DFT results

MS2 predicts that cubic Be₅Pt in F4̄3m, no. 216 (-3.6% biaxial strain in the (001) plane, other dimensions held) (remark: doubtful: the gap is so narrow that the bands may be crossed or inverted) has a theoretical smallest direct gap of 0.865 eV. DFT-HSE06 predicts that orthorhombic Na₃TaS₂Se₂ in Fmm2, no. 42 has a theoretical smallest direct gap of 2.726 eV. GW (G0W0@HSE06) predicts that TaSe2H in R3m has a theoretical smallest direct gap of 3.013 eV. MS0 predicts that Na2PdH6 in Fm-3m (+2% uniaxial strain along [001]) has a theoretical smallest direct gap of 4.299 eV.